manganese molybdate [P-421m] | r2SCAN+U | total magnetic moment per atom 0.83 μB per atom
Cu2Ge2O5 [Pnma] | DFT (r2SCAN) | crystallographic density D_x 4.03 g cm⁻³ | cohesive energy E_c 4.55 eV atom⁻¹
Co2 Li1 V1 [Fm-3m] | DFT (r2SCAN) | mean atomic volume 11.0 Å3/atom
rutile-type ruthenium dioxide, double counting: following, bands: pbesol, kelvin: 600 | PBEsol+DMFT at 600 K | relative DMFT spectral weight of the magnetic ions at the poorer gap edge (taken as 0 for no gap or a gap set by a wide band) 0.00 %
CuAu5Se3 [P1] | r2SCAN+rVV10 | ΔE_f -0.05 eV atom⁻¹
Be36 C28 Mg2 Ta8 V1 [P4/mmm] | DFT (r2SCAN) | total magnetic moment per atom 0.00 μB per atom
Ni6 O7 [P-1] | r2SCAN+U (remark: the magnetic order is undecided) | total magnetic moment per atom 0.00 μB per atom
As1 Fe1 Mg1 [P4/nmm], double counting: fixed, bands: pbesol, kelvin: 600 | PBEsol+DMFT at 600 K with a fixed double counting, paramagnetic | E_g (DMFT, paramagnetic) 0.0 eV | DMFT mass renormalization 1.46 | DMFT-calculated electronic heat capacity coefficient per f.u. 9.3 mJ/(mol K²) | maximum single-axis long-lived local moment of the paramagnetic phase from DMFT 0.42 μB | max. local √⟨m_z²⟩ (DMFT) 1.74 μB
Hg1 I6 W1 [P-1] | HSE06+D3 (remark: the magnetic order is undecided) | highest magnetic moment on any atom 0.94 μB | spontaneous magnetization 0.00 T
MnCoB4 [P21/m] | DFT (r2SCAN) | total magnetic moment per atom 0.00 μB per atom
Cd4 Co1 Mo12 O48 Zn7 [P1] | r2SCAN+U | mean atomic volume 14.1 Å3/atom
Fe1 N6 Ta3 [Pnma] | DFT (r2SCAN) | highest magnetic moment on any atom 3.34 μB | spontaneous magnetization 0.00 T | ferromagnetic stabilization energy relative to the lowest competing magnetic order -36 meV per magnetic atom